Simulation summary

| crystal | case | theory | average distance between the defect H atom and 2 neighboring Hf atoms [Å] | length of the defect's F-H bond [Å] |
|---|---|---|---|---|
| m-HfO2 | interstitial H atom adjacent to O-site F (H(i)–F(O)), charge state 0, 3-fold coordinated O site, C1 symmetry | HSE06 at r²SCAN's lattice | 2.033 | 2.126 |